Simulation summary

Task: estimate the r²SCAN result for orthorhombic Zr2CuAl (Amm2).
Answer: colour CIELAB (L*) 75, colour CIELAB (a*) -2, colour CIELAB (b*) 8 and colour CIELAB (C*) 9

Task: estimate the r²SCAN result for trigonal Y2Pd3PtAl2 (P3m1).
Answer: colour CIELAB (L*) 76, colour CIELAB (a*) 13, colour CIELAB (b*) 16 and colour CIELAB (C*) 21

Q: What does r2SCAN+rVV10 give for orthorhombic TaNi2TeSe (Pnma)?
A: The colour CIELAB (L*) is 73, the colour CIELAB (a*) is 3, the colour CIELAB (b*) is 3 and the colour CIELAB (C*) is 4.

Task: estimate the r²SCAN result for monoclinic Hf3Ir7Si4 (C2/m).
Answer: colour CIELAB (L*) 75, colour CIELAB (a*) 0.00, colour CIELAB (b*) 1 and colour CIELAB (C*) 1

Q: What does r2SCAN+U give for BaSrNiO4 (I4mm)?
A: The colour CIELAB (L*) is 53, the colour CIELAB (a*) is -1, the colour CIELAB (b*) is 3 and the colour CIELAB (C*) is 3.

Task: estimate the r²SCAN result for hexagonal HoCuAl (P-62m).
Answer: colour CIELAB (L*) 78, colour CIELAB (a*) 0.00, colour CIELAB (b*) 0.00 and colour CIELAB (C*) 0.00

Q: What does r²SCAN give for ZrRh3Ga2 (P-3m1)?
A: The colour CIELAB (L*) is 73, the colour CIELAB (a*) is 3, the colour CIELAB (b*) is 3 and the colour CIELAB (C*) is 4.

Task: estimate the r²SCAN result for Mg8PdPt2 (Immm).
Answer: colour CIELAB (L*) 83, colour CIELAB (a*) 13, colour CIELAB (b*) 5 and colour CIELAB (C*) 14